Simulation summary

We ran PBEsol on cubic titanium trialuminide and found that its bulk modulus is 112 GPa. As measured, TiAl3 (tI8, I4/mmm) has a bulk modulus of 105.6 GPa (polycrystal, average of single-crystal constants). We ran MACE-MPA-0+D3(BJ) (machine-learned potential) on Al4 Mg1 O8 Zn1 [F-43m, cubic] and found that its bulk modulus is 204 GPa. When InAlAsSb [Pmm2] (on the lattice of InAlPSb) is calculated with PBEsol, the bulk modulus is 70 GPa. We ran PBE on Ba2ZrHfO6 [P4/mmm] and found that its bulk modulus is 155 GPa. We ran PBEsol on Ba2 Bi1 Nb1 O6 [P4/mmm, tetragonal] and found that its bulk modulus is 121 GPa. We ran SevenNet-l3i5 (machine-learned potential) on C5 Nb1 Si5 Sn1 [Pm, monoclinic] and found that its bulk modulus is 112 GPa. We ran EAM (force field) on Ta1 W1 [Cmmm, orthorhombic] and found that its bulk modulus is 248 GPa. We ran rev-vdW-DF2 on ordered HgCl<sub>0.5</sub>I<sub>0.5</sub> [I4mm, tetragonal] and found that its bulk modulus is 20 GPa. When Ba2TiO4 [I4/mmm] is calculated with rigid-ion Morse (force field), the bulk modulus is 102 GPa. When B4 In1 Sb5 [R3m, rhombohedral] is calculated with MACE-MPA-0 (machine-learned potential), the bulk modulus is 84 GPa. We ran MACE-MPA-0 (machine-learned potential) on Ge3 Mo2 Nb2 Si5 [Amm2, orthorhombic] and found that its bulk modulus is 186 GPa. When SnSi3 [P3m1] is calculated with MACE-MPA-0 (machine-learned potential), the bulk modulus is 70 GPa.